Q: What does r2SCAN give for Ni6IrSb (space group Fm-3m, #225)?
A: The K0 is 210 GPa.

Task: estimate the r2SCAN result for LiMgTaO4 (space group P4_122, #91).
Answer: K0 120 GPa

Q: What does r²SCAN+rVV10 give for KBiSe2 (space group C2/c, #15)?
A: The K0 is 22 GPa.

Task: estimate the r²SCAN+rVV10 result for La3Te3S (space group R3c, #161).
Answer: K0 57 GPa

Task: estimate the r2SCAN result for Ta4Fe3 (space group P6/mmm, #191).
Answer: K0 199 GPa

Task: estimate the r2SCAN result for MnFe3Ga2 (space group C2/c, #15).
Answer: K0 136 GPa

Task: estimate the r²SCAN+rVV10 result for 1T-cobalt diselenide.
Answer: K0 66 GPa

Task: estimate the r2SCAN result for MgTiON (space group P4/nmm, #129).
Answer: K0 217 GPa

Task: estimate the r²SCAN+rVV10 result for Pb2InTe2Br (space group Immm, #71).
Answer: K0 32 GPa

Q: What does r2SCAN give for Pd4Au3In (space group P4/mmm, #123)?
A: The K0 is 161 GPa.

Task: estimate the r2SCAN result for ZrTa2Ga2C2 (space group P6_3/mmc, #194).
Answer: K0 173 GPa

Task: estimate the r²SCAN+rVV10 result for CsSbTeSe (space group R3m, #160).
Answer: K0 33 GPa